orthorhombic Se2Si, under biaxial strain of +3% in the (100) plane; PET-OMat-S+D3(BJ) (machine-learned potential); energy relative to the unstrained cell 7.995 meV/atom; mean in-plane stress, positive in tension 1.474 GPa
tetragonal As2BaFe2 (I4/mmm, no. 139), +3% equibiaxial strain in (001), other strain components zero; PET-OMAD-S (machine-learned potential); energy relative to the unstrained cell 20.35 meV/atom; mean in-plane stress, positive in tension 5.267 GPa
tetragonal BiCuOTe (P4/nmm, no. 129), under biaxial strain of +1% in the (001) plane; DFT-r2SCAN; energy relative to the unstrained cell 1.461 meV/atom; mean in-plane stress, positive in tension 1.255 GPa
GeTa4C4Sn (P3m1), +1.12% shear strain between [11-20] and [1-100]; MACE-MPA-0 (machine-learned potential); energy relative to the unstrained cell 0.119 meV/atom; shear stress 0.215 GPa
orthorhombic Co7Fe (Cmm2, no. 35), ε_[010] = -2%, uniaxial; MACE-MPA-0 (machine-learned potential); energy relative to the unstrained cell 4.396 meV/atom; uniaxial stress, positive in tension -6.442 GPa
tetragonal Cd2Zr (I4/mmm, no. 139), +3% equibiaxial strain in (001), other strain components zero; PET-OMAD-S (machine-learned potential); energy relative to the unstrained cell 19.07 meV/atom; mean in-plane stress, positive in tension 4.607 GPa
Hf3Ti2N5 (R-3m), -1% uniaxial strain along [0001]; PET-OMAD-S (machine-learned potential); energy relative to the unstrained cell 0.856 meV/atom; uniaxial stress, positive in tension -2.630 GPa
Al3InN4 (Pm-3m), -1% uniaxial strain along [110]; DFT (LDA); energy relative to the unstrained cell 1.405 meV/atom; uniaxial stress, positive in tension -4.647 GPa
hexagonal LiMgPt4 (P-6, no. 174), under biaxial strain of +1.2% in the (0001) plane; MACE-MPA-0 (machine-learned potential); energy relative to the unstrained cell 4.010 meV/atom; mean in-plane stress, positive in tension 3.392 GPa
monoclinic PdRuSi2 (P21/m, no. 11), +2% equibiaxial strain in (001), other strain components zero; MACE-MPA-0 (machine-learned potential); energy relative to the unstrained cell 11.89 meV/atom; mean in-plane stress, positive in tension 6.312 GPa
trigonal S2Ti (P-3m1, no. 164), +3% equibiaxial strain in (0001), other strain components zero; r2SCAN+rVV10; energy relative to the unstrained cell 18.35 meV/atom; mean in-plane stress, positive in tension 4.983 GPa
STaTe, 2D form, under an in-plane biaxial strain of +4%; SevenNet-0 (machine-learned potential); energy relative to the unstrained cell 13.94 meV/atom; mean in-plane stress, positive in tension 1.513 N/m
rhombohedral Al2NP (R3m, no. 160), +2% equibiaxial strain in (0001), other strain components zero; PBE+D3(BJ); energy relative to the unstrained cell 9.446 meV/atom; mean in-plane stress, positive in tension 4.953 GPa
triclinic B6Ba3Ge2O16 (P-1, no. 2), under biaxial strain of +2% in the (001) plane; PET-OMAD-S (machine-learned potential); energy relative to the unstrained cell 4.385 meV/atom; mean in-plane stress, positive in tension 2.805 GPa
orthorhombic ordered In0.5Ga0.5As0.5Sb0.5 (Pmm2, no. 25), under biaxial strain of -0.8% in the (100) plane; DFT-PBE; energy relative to the unstrained cell 1.256 meV/atom; mean in-plane stress, positive in tension -0.836 GPa
rhombohedral ordered ZnSe0.25Te0.75 (R3m, no. 160), ε_[0001] = +1.5%, uniaxial; DFT-PBE; energy relative to the unstrained cell 1.400 meV/atom; uniaxial stress, positive in tension 1.146 GPa
rhombohedral C2TaTi (R-3m, no. 166), shear strain of +5.4% between the [11-20] and [0001] directions; SevenNet-l3i5 (machine-learned potential); energy relative to the unstrained cell 19.56 meV/atom; shear stress 10.84 GPa
Ag2Ga (P-62m), +1% biaxial strain in the (0001) plane; PET-OMat-S (machine-learned potential); energy relative to the unstrained cell 1.503 meV/atom; mean in-plane stress, positive in tension 1.391 GPa
Pb2SSe (P4/mmm), +3% uniaxial strain along [001], other dimensions held; TPSS; energy relative to the unstrained cell 9.233 meV/atom; uniaxial stress, positive in tension 3.282 GPa
cubic ordered In0.75Ga0.25As (P-43m, no. 215), ε_[111] = +1.6%, uniaxial; DFT-PBE; energy relative to the unstrained cell 1.673 meV/atom
TiSiC2 (P3m1), -1.6% uniaxial strain along [1-100]; MACE-MPA-0 (machine-learned potential); energy relative to the unstrained cell 2.095 meV/atom; uniaxial stress, positive in tension -3.448 GPa
inverse spinel Fe3O4, under biaxial strain of +0.8% in the (001) plane; SevenNet-0 (machine-learned potential); energy relative to the unstrained cell 0.539 meV/atom; mean in-plane stress, positive in tension 0.959 GPa
monoclinic Cd6Se5Te (Cm, no. 8), under biaxial strain of -0.8% in the (100) plane; bond-order (force field); energy relative to the unstrained cell 0.925 meV/atom; mean in-plane stress, positive in tension -0.652 GPa
orthorhombic Na2O2Pt (Immm, no. 71), uniaxial strain ∥ [001]: +1.5%, transverse dimensions constant; DFT-PBE; energy relative to the unstrained cell 0.910 meV/atom; uniaxial stress, positive in tension 1.614 GPa
tetragonal BaO3Ti (P4mm, no. 99), +1.5% equibiaxial strain in (100), other strain components zero; rigid-ion Morse (force field) (remark: doubtful); energy relative to the unstrained cell 6.112 meV/atom; mean in-plane stress, positive in tension 4.888 GPa
trigonal AlCuTe2 (P3m1, no. 156), under biaxial strain of -1% in the (0001) plane; AM05; energy relative to the unstrained cell 1.918 meV/atom; mean in-plane stress, positive in tension -1.126 GPa
orthorhombic IrPtReV (Pmm2, no. 25), under biaxial strain of -4.5% in the (001) plane; PET-MAD-S 1.6 (machine-learned potential); energy relative to the unstrained cell 116.4 meV/atom; mean in-plane stress, positive in tension -33.68 GPa
hexagonal CoCu (P63/mmc, no. 194), under biaxial strain of +1% in the (0001) plane; MACE-MPA-0 (machine-learned potential); energy relative to the unstrained cell 2.925 meV/atom; mean in-plane stress, positive in tension 3.988 GPa
monoclinic ordered GeS0.75Se1.25 (C2, no. 5), +2% equibiaxial strain in (001), other strain components zero; DFT (LDA); energy relative to the unstrained cell 3.871 meV/atom; mean in-plane stress, positive in tension 1.273 GPa
high quartz (O2Si), under biaxial strain of +1.2% in the (10-10) plane; rigid-ion Morse (force field); energy relative to the unstrained cell 2.640 meV/atom; mean in-plane stress, positive in tension 2.534 GPa
Ni (Fm-3m), +1.5% biaxial strain in the (001) plane; MEAM (force field); energy relative to the unstrained cell 3.593 meV/atom; mean in-plane stress, positive in tension 3.553 GPa
ScInGaN3 (Imm2), -1.2% biaxial strain in the (001) plane; PET-OMat-S (machine-learned potential); energy relative to the unstrained cell 2.104 meV/atom; mean in-plane stress, positive in tension -2.035 GPa